{"formula": "Ta2ReMn", "sg": "Fm-3m, #225", "xc": "r2SCAN meta-GGA", "net magnetic moment μ [Bohr magnetons per atom]": 0.00}
{"formula": "Mn2Pt", "sg": "I4/mmm, #139", "xc": "r2SCAN meta-GGA", "net magnetic moment μ [Bohr magnetons per atom]": 0.00}
{"formula": "LiSc2GaH2", "sg": "P63/mmc", "xc": "DFT (PBEsol)", "net magnetic moment μ [Bohr magnetons per atom]": 0.00}
{"formula": "NaAuHfO3", "sg": "C2/c, #15", "xc": "r2SCAN meta-GGA", "net magnetic moment μ [Bohr magnetons per atom]": 0.00}